Simulation summary

Mo3W4Ta in Pmmm, orthorhombic, neutral antisite Mo on the Ta sublattice (MoTa), 32-atom simulation cell; GGA-PBEsol; near-Fermi-level density of states (DOS, window half-width ≈ 0.4 eV) 0.474 states/eV per atom
PdRu3Zr2Si3 in Amm2, orthorhombic, neutral Si monovacancy (VSi) (next to 1 Pd, 6 Ru and 2 Zr), 36-atom simulation cell; HSE12s; near-Fermi-level density of states (DOS, window half-width ≈ 0.4 eV) 0.390 states/eV per atom